DFT results

optB88-vdW predicts that FeCo3 (#221) has a density of states within about 0.2 eV of the Fermi energy of 1.105 states/eV per atom, a degree of spin polarisation around E_F of -60.21 %, a G_VRH of 86.85 GPa, an aggregate Young's modulus Y (VRH) of 228.6 GPa, a c11 of 272.8 GPa and a c12 of 174.5 GPa.

LDA predicts that cubic perovskite BaZrO3 (+1.2% uniaxial strain along [111]) has an average electron effective mass of 0.47 mₑ.